Simulation summary

L12 Ni3Cr [Pm-3m], +2% uniaxial strain along [001], other dimensions held by LAK → net spin moment 1.10 μ_B/atom
orthorhombic AlCo3Mn2 [Cmmm], +0.75% biaxial strain in the (100) plane by r2SCAN+rVV10 → volume per atom 11.4 Å3/atom